First-principles data

When a Re_C center in C (space group Fd-3m, no. 227) (charge state -1) is calculated with GGA-PBEsol (remark: from a small supercell, whose images affect the defect strongly), the rhenium–carbon distance for the 4 closest carbon neighbors is 1.84 Å and the Re–C bond-stretching force constant (4 nearest C neighbours) is 35.5 eV/Å².